crystal; space group; theory; result; experiment
Ga2Sn2O3; No. 147; r²SCAN+rVV10; "density 5.61 g/cm³; energy above competing phases 96 meV/atom; cohesive energy 4.52 eV/atom; states at Fermi level 0.05 per eV per atom"; -
Cu2HgSn2O4; No. 8; r²SCAN+rVV10; "density 8.63 g/cm³; energy above competing phases 70 meV/atom; cohesive energy 4.27 eV/atom; states at Fermi level 0.11 per eV per atom"; -
LuCuO3; No. 19; r²SCAN+U; "density 8.02 g/cm³; energy above competing phases 64 meV/atom"; -
ZnGa2SiS6; No. 30; r²SCAN+rVV10; "density 3.34 g/cm³; energy above competing phases 26 meV/atom; cohesive energy 3.93 eV/atom"; -
Cu2AgP2; No. 166; r²SCAN+rVV10; "density 6.24 g/cm³; energy above competing phases 203 meV/atom; cohesive energy 3.62 eV/atom; states at Fermi level 0.57 per eV per atom"; -
Ca4Be2As2S3; No. 164; r²SCAN+rVV10; "density 3.15 g/cm³; energy above competing phases 7 meV/atom; cohesive energy 4.61 eV/atom"; -
trinickel diarsenide; No. 187; r²SCAN+rVV10; "density 8.29 g/cm³; cohesive energy 4.32 eV/atom; states at Fermi level 0.679 per eV per atom"; Ni3As2 (tetragonal): density 7.86 g/cm³ (273 K)
Ti2Se5; R-3m; r²SCAN+rVV10; "density 5.30 g/cm³; energy above competing phases 227 meV/atom; cohesive energy 4.23 eV/atom; states at Fermi level 0.31 per eV per atom"; -
CoPd2Pt; No. 187; r²SCAN; "density 13.63 g/cm³; cohesive energy 4.65 eV/atom; states at Fermi level 0.964 per eV per atom"; -
Ni10Co7Fe6Si7O40; No. 8; r²SCAN; "density 5.32 g/cm³; energy above competing phases 37 meV/atom; cohesive energy 5.45 eV/atom"; -
W2NiCu; No. 139; r²SCAN; "density 15.17 g/cm³; energy above competing phases 315 meV/atom; cohesive energy 5.83 eV/atom; states at Fermi level 1.11 per eV per atom"; -
Sc2SiSe5; No. 44; r²SCAN+rVV10; "density 4.43 g/cm³; energy above competing phases 49 meV/atom; cohesive energy 4.72 eV/atom"; -
Bi2SnO6; No. 149; r²SCAN; "density 8.13 g/cm³; energy above competing phases 53 meV/atom; cohesive energy 4.08 eV/atom"; -
Ba5CAs2; No. 2; r²SCAN; "density 4.76 g/cm³; energy above competing phases 105 meV/atom; cohesive energy 3.71 eV/atom; states at Fermi level 0.28 per eV per atom"; -
CuGaGeP3; Pmna; r²SCAN+rVV10; "density 4.33 g/cm³; energy above competing phases 60 meV/atom; cohesive energy 3.86 eV/atom"; -
Y2BiO5; P-1; r²SCAN+rVV10; "density 6.68 g/cm³; energy above competing phases 55 meV/atom; cohesive energy 6.06 eV/atom"; -
Mg2Ga2O5; No. 12; r²SCAN; "density 4.93 g/cm³; energy above competing phases 46 meV/atom; cohesive energy 5.06 eV/atom"; -
MnCo3Ga4; No. 139; r²SCAN; "density 8.62 g/cm³; energy above competing phases 95 meV/atom; cohesive energy 3.72 eV/atom; states at Fermi level 0.35 per eV per atom"; -
LaBiSnS5; No. 55; r²SCAN+rVV10; "density 5.57 g/cm³; energy above competing phases 32 meV/atom; cohesive energy 4.32 eV/atom"; -
Sc2RhO5; No. 12; r²SCAN; "density 4.92 g/cm³; energy above competing phases 73 meV/atom; cohesive energy 6.16 eV/atom; states at Fermi level 0.05 per eV per atom"; -
RuRhInSb4; No. 2; r²SCAN+rVV10; "density 8.18 g/cm³; energy above competing phases 60 meV/atom; cohesive energy 4.07 eV/atom"; -
NiFeGaO4; No. 74; r²SCAN+U; "density 5.73 g/cm³; energy above competing phases 18 meV/atom"; -
BiSnTe3; No. 148; r²SCAN+rVV10; "density 6.60 g/cm³; energy above competing phases 41 meV/atom; cohesive energy 2.92 eV/atom"; -
Mg3Au; No. 59; r²SCAN; "density 5.94 g/cm³; cohesive energy 2.51 eV/atom; states at Fermi level 0.311 per eV per atom"; -